Simulation summary

With r2SCAN meta-GGA, we obtain for AlPtNiMn in I$\bar{4}$m2 a lightness (L*) of 75, a CIELAB a* of 3, a color parameter b* of 3 and a metric chroma C*$_{ab}$ of 4.

With r2SCAN+U, we obtain for Ba3Cr2O8 in Cc an average volume of barium atoms by Bader partitioning of 22.9 Å^3, an average volume of chromium atoms by Bader partitioning of 7.5 Å^3 and an average volume of oxygen atoms by Bader partitioning of 15.0 Å^3.

With r2SCAN meta-GGA, we obtain for Sr3ZnGa3 in C2/m a formation energy from the elements of -0.44 eV/atom.

With r2SCAN meta-GGA, we obtain for Ga$_{2}$AuSc$_{5}$ in I4/mcm a width of the hyperbolic frequency range of 0.00 eV and an average interband dielectric loss factor ε″ over the 800–2500 nm band of 42.